First-principles data

Compound  Symmetry  Functional  net magnetization [Bohr magnetons per atom]  experiment
PdRh4Ti5  Pmmm  r2SCAN  0.00  -
In5PtCo4  P4/mmm  r2SCAN  0.00  -
Ni2Li6O7  P-1  r²SCAN+U  0.00  -
Cu5MnGe2  P4/mmm  r2SCAN  0.00  -
Ni9CrTi2  P4/mmm  r2SCAN  0.21  -
La2MnZnC  P4/mmm  r2SCAN  0.00  -
In3Co28La18  I4/mmm  r2SCAN  0.71  -
Ru4NiV3  I4/mmm  r2SCAN  0.07  -
AgNi2Sc8  C2/m  r2SCAN  0.00  -
MgYLa2  I4/mmm  r2SCAN  0.00  -
CeRbTeS  R3m  r²SCAN+rVV10  0.00  -
TaCrBiO6  Cmm2  r²SCAN+U  0.00  -
FeY2Si  Amm2  r2SCAN  0.50  -
PtRhCrV  I-4m2  r2SCAN  0.00  -
Zn2ScLa  P4/mmm  r2SCAN  0.13  -
Ru2CrMg  P4/mmm  r2SCAN  0.00  -
InMn2AgTe4  I-42m  r²SCAN+rVV10  0.00  -
spinel Mn3ZnLi2O8  -  r²SCAN+U  0.64  LiZn0.5Mn1.5O4 (alloy, spinel): saturation moment per atom 0.606 μB (4.2 K)
Ti2GaS4  Fd-3m  r2SCAN  0.00  -
CrTl2KF6  Fm-3m  r²SCAN+U  0.30  -
Ag3Cd4F12  Im-3  r2SCAN  0.05  -
Ni2Pt6Au  C2/m  r2SCAN  0.00  -
CuCoLa2  Amm2  r2SCAN  0.00  -
CuCeK2Cl8  P-1  r²SCAN+U+rVV10  0.00  -
Ni2Rh5Pt2  C2/m  r2SCAN  0.67  -
RhCu3Rb2F12  R-3m  r²SCAN+U  0.00  -
TiULi2S4  P2/m  r2SCAN  0.00  -
K2CaPaS4  P2/m  r²SCAN+rVV10  0.00  -
Ga2Co3Y  Cmmm  r2SCAN  0.00  -
CsPu2F8  C2/m  r2SCAN  0.00  -
Au2CeSi2  I4/mmm  r2SCAN  0.00  -
La4Cu3Al  Pmm2  r2SCAN  0.00  -